Computed values

* a free-standing (011) film of 3 cation layers cut from antipolar orthorhombic (Pbca) Hf0.5Zr0.5O2, indexed on a 10.0 × 5.2 × 5.1 Å cell, Hf and Zr in alternate planes, bare: one-shot HSE06 on r²SCAN+rVV10 orbitals and geometries (remark: not checked against measurements; the film left that phase as it relaxed, and what it became depends on the search; the k-mesh can miss a band edge) average ionization potential of the two surfaces 7.84 eV, mean of the top- and bottom-surface EAs 2.48 eV